{"formula": "ZrSiC2", "sg": "R3m, no. 160", "case": "neutral point defect V_C (next to 1 Si), 28-atom supercell, +3.6% in-plane biaxial strain, (0001)-oriented in the ordered crystal's frame, pure-element reservoirs", "xc": "PBEsol", "formation energy E_f [eV]": 1.14}
{"formula": "LiGaSSe", "sg": "P3m1, no. 156", "case": "neutral point defect V_Li, 36-atom simulation cell, with respect to the elemental phases", "xc": "PBEsol", "remark": "doubtful: it includes the strain energy of another functional's geometry", "formation energy E_f [eV]": 2.55}
{"formula": "SrHfSb2", "sg": "R-3m, no. 166", "case": "neutral point defect V_Sb, 28-atom simulation cell, with respect to the elemental phases", "xc": "r²SCAN", "formation energy E_f [eV]": 3.27}
{"formula": "CoNiSi4", "sg": "Pmmn, no. 59", "case": "neutral point defect Si_Co, 24-atom simulation cell, with respect to the elemental phases", "xc": "PBEsol", "formation energy E_f [eV]": 3.92}
{"formula": "ordered Sn0.5Si0.5O2", "sg": "C222_1, no. 20", "case": "neutral point defect V_O (site 2 of 2), 24-atom simulation cell, with respect to the elemental phases", "xc": "PBEsol+D3(BJ)", "remark": "doubtful: it includes the strain energy of another functional's geometry", "formation energy E_f [eV]": 3.60}
{"formula": "Ga2AlBi3", "sg": "P3m1, no. 156", "case": "neutral point defect V_Al, 24-atom simulation cell, with respect to the elemental phases", "xc": "PBE", "formation energy E_f [eV]": 1.15}
{"formula": "IGZO", "sg": "R3m, no. 160", "case": "neutral point defect Ga_In, 28-atom simulation cell, with respect to the elemental phases", "xc": "PBEsol", "formation energy E_f [eV]": -0.27}
{"formula": "Mg3Zn3S5Se", "sg": "P3m1, no. 156", "case": "neutral point defect Se_S (site 5 of 5), 36-atom simulation cell, with respect to the elemental phases", "xc": "PBE", "formation energy E_f [eV]": 0.19}
{"formula": "Cu5AuSn2", "sg": "Amm2", "case": "neutral Au vacancy, 32-atom cell, from the pure elements", "xc": "PET-OMAD-S (machine-learned potential)", "formation energy E_f [eV]": 0.43}
{"formula": "Ge3Si", "sg": "P3m1", "case": "neutral Ge vacancy (site 5 of 6), 32-atom cell, Ge-rich", "xc": "PET-MAD-S 1.6 (machine-learned potential)", "formation energy E_f [eV]": 2.64}
{"formula": "ordered Zr0.5Ti0.5Si", "sg": "P2_1/m, no. 11", "case": "neutral point defect V_Zr, 32-atom simulation cell, with respect to the elemental phases", "xc": "PBEsol", "formation energy E_f [eV]": 3.95}
{"formula": "MgCdZn3Se5", "sg": "Imm2, no. 44", "case": "neutral point defect V_Se (site 2 of 5), 30-atom simulation cell, with respect to the elemental phases", "xc": "SevenNet-l3i5 (machine-learned potential)", "formation energy E_f [eV]": 3.58}
{"formula": "WSiC2", "sg": "R3m, no. 160", "case": "neutral point defect C_W, 28-atom simulation cell, with respect to the elemental phases", "xc": "LDA", "remark": "doubtful: it includes the strain energy of another functional's geometry", "formation energy E_f [eV]": 2.38}
{"formula": "HfSnPtSe6", "sg": "P3m1, no. 156", "case": "neutral point defect V_Hf, 36-atom simulation cell, with respect to the elemental phases", "xc": "r2SCAN+D3(BJ)", "formation energy E_f [eV]": 7.52}
{"formula": "R8 Si", "sg": "R-3", "case": "neutral Si vacancy (site 1 of 2), 32-atom cell, from the pure elements", "xc": "PBEsol", "remark": "doubtful: it includes the strain energy of another functional's geometry", "formation energy E_f [eV]": 2.57}
{"formula": "Na4MnN2S", "sg": "P4/mmm, no. 123", "case": "neutral point defect V_Na (10-fold site), 32-atom simulation cell, with respect to the elemental phases", "xc": "PBEsol", "formation energy E_f [eV]": 0.31}
{"formula": "In2GaAl2As5", "sg": "Cm, no. 8", "case": "neutral point defect As_Al (site 1 of 2), 30-atom simulation cell, with respect to the elemental phases", "xc": "PW91", "remark": "doubtful: it includes the strain energy of another functional's geometry", "formation energy E_f [eV]": 2.18}
{"formula": "ordered Ga0.5Al0.5P", "sg": "R3m, no. 160", "case": "neutral point defect V_Ga, 28-atom simulation cell, with respect to the elemental phases", "xc": "PBE", "formation energy E_f [eV]": 4.57}
{"formula": "ordered MoSe0.5Te1.5", "sg": "P2_1/m, no. 11", "case": "neutral point defect V_Te (site 3 of 3), 24-atom simulation cell, with respect to the elemental phases", "xc": "r2SCAN+D3(BJ)", "formation energy E_f [eV]": 2.18}
{"formula": "LiAl", "sg": "I41/amd", "case": "neutral Al-on-Li antisite, under -0.75% of biaxial strain in the (001) plane, 32-atom cell, Al-rich", "xc": "PET-OMAD-S (machine-learned potential)", "formation energy E_f [eV]": 0.84}
{"formula": "MnPtSb", "sg": "F-43m", "case": "neutral Pt vacancy, 24-atom cell, from the pure elements", "xc": "PBEsol", "remark": "doubtful: it includes the strain energy of another functional's geometry", "formation energy E_f [eV]": 2.03}
{"formula": "ordered Ba0.75Sr0.25", "sg": "P6_3/mmc, no. 194", "case": "neutral point defect N_i, Sr-rich environment, 24 atoms per supercell", "xc": "PBE", "remark": "doubtful: it includes the strain energy of another functional's geometry", "formation energy E_f [eV]": -2.07}
{"formula": "ordered Hf0.75Ti0.25N", "sg": "Pm-3m, no. 221", "case": "neutral point defect V_Ti, 32-atom simulation cell, with respect to the elemental phases", "xc": "PBEsol", "remark": "doubtful: it includes the strain energy of another functional's geometry", "formation energy E_f [eV]": 2.25}
{"formula": "LiBSiO4", "sg": "I-4, no. 82", "case": "neutral point defect V_Si, 35-atom simulation cell, with respect to the elemental phases", "xc": "SevenNet-l3i5 (machine-learned potential)", "formation energy E_f [eV]": 14.40}